Calculated properties

GFN1-xTB (tight binding) gives Pb5STe4 (space group R-3m) (+1.5% biaxial strain in the (11-20) plane) a ΔE vs. the undeformed cell of 7.079 meV atom⁻¹ and a half-trace of the in-plane stress tensor (compression negative) of 2.572 GPa. PET-OMAD-S (machine-learned potential) gives monoclinic V5Pd (space group C2/m) (-1.5% (001) biaxial strain) a ΔE vs. the undeformed cell of 4.298 meV atom⁻¹ and a half-trace of the in-plane stress tensor (compression negative) of -3.564 GPa.